NaLi3Be2TeS3 in Cm
functional: HISS
remark: doubtful: the cell and its end members may not have kept one structure
formation energy referenced to the Cm phases of NaLi3Be2S4 and NaLi3Be2Te4: 15.06 meV per atom